At the r²SCAN+SOC level, NbMo2Pt2Al6 [Cm] (remark: doubtful: it includes the strain energy of another functional's geometry) shows an enthalpy of formation of -0.4 eV atom⁻¹.